DFT results

C diffusion along the bcc-Mo Σ13 (510)[001] symmetrical tilt grain boundary / r²SCAN (remark: this method missed its lab check) / relative energy of substitutional C, referenced to the most stable C state there: 1.83 eV / energy of C in the interstitial position above its ground-state configuration there: 0.00 eV
intergranular diffusion of C along the Σ9 (114)[11̄0] symmetric tilt boundary in fcc Rh / GGA-PBEsol (remark: the same calculation in r2SCAN missed its lab check) / relative energy of substitutional C, referenced to the most stable C state there: 1.40 eV / energy of C in the interstitial position above its ground-state configuration there: 0.00 eV
C diffusion along the coincidence interface of Rh(111) with two sheets of graphene, matched at 13:16 surface cells, rotated by 13.9°, graphene strained by -1.6% and -1.6% / rev-vdW-DF2 (remark: the same calculation in r2SCAN missed its lab check; an idealized interface) / relative energy of substitutional C, referenced to the most stable C state there: 1.02 eV / energy of C in the interstitial position above its ground-state configuration there: 0.00 eV
C diffusion along the coincidence interface of Cu(111) with Mo(110), matched at 10:8 surface cells, rotated by 5.3°, Mo strained by 0.3% and -1.7% / RPBE (remark: the same calculation in r2SCAN missed its lab check; an idealized interface) / relative energy of substitutional C, referenced to the most stable C state there: 0.95 eV / energy of C in the interstitial position above its ground-state configuration there: 0.00 eV
C diffusion along the Σ27 (115)[1-10] symmetric tilt grain boundary in fcc Cu / RPBE (remark: the same calculation in r2SCAN missed its lab check) / relative energy of substitutional C, referenced to the most stable C state there: 0.73 eV / energy of C in the interstitial position above its ground-state configuration there: 0.00 eV